Simulation summary

Calculations on MgZn₃O₄ (P4̄3m) with rigid-ion Morse (force field) yield a V/N of 11.8 Å^3/atom.